Calculated properties

Q: What does PBE give for LuNbO₄ [P2₁] (remark: doubtful)?
A: The hole effective mass (harmonic mean over directions) is 2.073 m0.

Task: estimate the r²SCAN result for trigonal K₁.₅Na₀.₅CrO₄ (remark: doubtful).
Answer: hole effective mass (harmonic mean over directions) 3.293 m0

Q: What does PBEsol give for ordered Ga₀.₅Al₀.₅N [P3m1]?
A: The hole effective mass (harmonic mean over directions) is 0.666 m0.

Task: estimate the rev-vdW-DF2 result for ordered MoS₀.₅Te₁.₅ [P3m1] (remark: doubtful: the gap is so narrow that the bands may be inverted).
Answer: hole effective mass (harmonic mean over directions) 1.268 m0